We ran r2SCAN meta-GGA on 33R-SiC (under uniaxial strain of -1.5% in the [11$\bar{2}$0] direction) and found that its hole conductivity effective mass (directional harmonic mean) is 0.676 m0, its strain energy is 3.769 meV atom⁻¹ and its uniaxial stress σ (positive in tension) is -7.804 GPa. In the lab, unstrained SiC (6H, P63mc) shows a hole mass of 1 m_e.

When Se$_{5}$S (space group P1) (under uniaxial strain of +2% in the [001] direction) is calculated with r2SCAN+D3(BJ), the hole conductivity effective mass (directional harmonic mean) is 0.473 m0, the strain energy is 0.701 meV atom⁻¹ and the uniaxial stress σ (positive in tension) is 0.477 GPa.

We ran mBJ on In$_{3}$AlO$_{6}$ (space group R3) (remark: doubtful) and found that its hole conductivity effective mass (directional harmonic mean) is 2.788 m0.

We ran LDA+U on Bi$_{2}$FeAlO$_{6}$ (space group R$\bar{3}$) ((0001) in-plane biaxial strain of +1%) and found that its hole conductivity effective mass (directional harmonic mean) is 1.098 m0, its maximum local spin moment is 4.199 Bohr magnetons, its strain energy is 2.612 meV atom⁻¹ and its ⟨σ$_{∥}$⟩ (tension positive) is 3.690 GPa.

We ran DFT-LDA on CaPbF$_{4}$ (space group P4/nmm) and found that its hole conductivity effective mass (directional harmonic mean) is 2.319 m0.

When Al$_{4}$P$_{3}$As (space group Cm) (under uniaxial strain of -3.6% in the [010] direction) is calculated with revPBE, the hole conductivity effective mass (directional harmonic mean) is 0.329 m0.

We ran DFT (PBE) on ZrTi$_{3}$O$_{8}$ (space group P2/m) ((100) in-plane biaxial strain of +3%, no out-of-plane cell relaxation) and found that its hole conductivity effective mass (directional harmonic mean) is 2.431 m0, its strain energy is 28.55 meV atom⁻¹ and its ⟨σ$_{∥}$⟩ (tension positive) is 13.15 GPa.

We ran DFT (PBE) on TaSbO$_{5}$ (space group Amm2) (remark: doubtful) and found that its hole conductivity effective mass (directional harmonic mean) is 2.839 m0.

When SnSi$_{2}$O$_{6}$ (space group C2) (under uniaxial strain of +2% in the [001] direction) is calculated with DFT (PBEsol) (remark: doubtful), the hole conductivity effective mass (directional harmonic mean) is 3.342 m0.

We ran WC on a 2D form of As$_{2}$Te$_{3}$ (+2.4% in-plane biaxial strain) and found that its hole conductivity effective mass (directional harmonic mean) is 0.371 m0.

When Al3NPAs (space group Imm2) is calculated with DFT (PBEsol) (remark: doubtful), the hole conductivity effective mass (directional harmonic mean) is 0.316 m0.

When a 2D form of HfTiS$_{6}$ is calculated with DFT (PBEsol), the hole conductivity effective mass (directional harmonic mean) is 0.425 m0.